{"formula": "Ba₂ZnIn", "sg": "Fm3̄m", "xc": "HSE", "formation energy [eV/atom]": -0.30}
{"formula": "Y₂ZnGeN₄", "sg": "I4̄", "case": "with the lattice vectors of Sc₂ZnGeN₄", "xc": "HSE", "mean distance to the nearest neighbour [Å]": 1.932, "mean distance from the Y site to its 4 nearest neighbours [Å]": 2.168}
{"formula": "LaSc2RhZn2", "sg": "I4mm", "xc": "HISS+SOC", "density of states within about 0.4 eV of the Fermi level [states/eV per atom]": 0.538}
{"formula": "Y₄GaAs₅", "sg": "Imm2", "xc": "PET-OMat-S (machine-learned potential)", "lowest optical phonon at the zone centre (negative if imaginary) [cm⁻¹]": 29.27}
{"formula": "ordered In₀.₅Ga₀.₅S", "sg": "Pmn2₁", "xc": "GGA-PBEsol", "remark": "doubtful: it relaxed to a cell whose proportions differ from the given one's by over 8%", "transverse speed of sound in a polycrystal [km/s]": 2.281, "elastic Debye temperature [K]": 271.4}
{"formula": "cotunnite-type PbBr2", "sg": "Pnma", "xc": "r²SCAN", "elastic Debye temperature [K]": 115.5}
{"formula": "Sc₃Pd₂Zn₃", "sg": "P6̄2m", "xc": "PET-OMAD-S (machine-learned potential)", "formation energy [eV/atom]": -0.59}
{"formula": "Sc₃ZrAs₂", "sg": "P4̄m2", "xc": "GGA-PBEsol", "phonon-limited resistivity at 300 K [μΩ cm]": 48.7}